Calculated properties

hybrid DFT (HSE06) run on zincblende cadmium sulfide [F-43m, No. 216], molybdenum substitutional on cadmium (MoCd) finished: nearest-neighbor Mo-S distance (charge state +2) = 2.31 angstrom, off-centre displacement of the Mo atom at charge +2 = 0.04 angstrom, nearest-neighbor Mo-S distance (charge state +1) = 2.39 angstrom, off-centre displacement of the Mo atom at charge +1 = 0.08 angstrom, nearest-neighbor Mo-S distance (charge state 0) = 2.46 angstrom, off-centre displacement of the Mo atom at charge 0 = 0.03 angstrom